Simulation summary

r²SCAN+rVV10 run on Li₂PbTeO₆ (R3) finished: density = 6.43 g/cc, decomposition energy (negative if stable) = 29 meV atom⁻¹, atomisation energy per atom = 4.09 eV per atom
DFT-LDA run on V3WRe5Al (I4/mmm), (100) surface finished: γ_surf = 3.46 J/m^2
r²SCAN run on LaNiC₂(102) surface (Amm2), nonmagnetic calculation finished: γ_surf = 1.22 J/m^2
GGA-PBEsol run on MnAlSi (P4/nmm) finished: density = 5.10 g/cc, decomposition energy (negative if stable) = -64 meV atom⁻¹
r²SCAN+rVV10 run on BaSnS₃(112) surface (Pnma) finished: γ_surf = 0.57 J/m^2
r²SCAN run on Cu₂SiTe₃ (Cc) finished: shear modulus = 29 GPa, Young's modulus (Y) = 74 GPa
r²SCAN run on Ba₄Ir₉O₂₇ (P-3m1) finished: computed E_gap = 0.00 eV
r²SCAN, against HSE06's band edges run on Li₃CuS₂ (P4₂/mcm), Ni_Cu center finished: donor ionization energy = 2.24 eV, depth of the deepest CTL from the closest band edge = 0.94 eV, acceptor level above the VBM = 2.16 eV, classical barrier for nonradiative carrier capture = 1.24 eV, acceptor-related photoluminescence band maximum ħω_max = 1.63 eV
r²SCAN run on ZrTaWC₃ (C2/m) finished: compression modulus = 316 GPa
r²SCAN run on Na₃LiMo₆Se₈ (P-1) finished: atomic volume = 20.2 Å³ per atom
r²SCAN+rVV10 run on Ge2WO2F6 (Pc), (012) surface (remark: perhaps lowered by a distortion) finished: γ_surf = 0.37 J/m^2
r²SCAN run on Nd2MgNiO6 (P21/c) finished: E_f = -2.78 eV per atom